Computed values

Within r2SCAN, from the optical spectrum, PtGe4 (Ccce) is found to have a plasma energy of the free electrons of 2.84 eV. TiCd2Sb (P4/nmm) was studied in r2SCAN, from the optical spectrum, where its plasma energy of the free electrons equals 3.80 eV.